Within PET-OMat-S (machine-learned potential), the (110) surface of Ru2NiAl3 (P4/mmm) (4.2 Å film) is found to have a surface energy per unit area of 2.05 J m-2.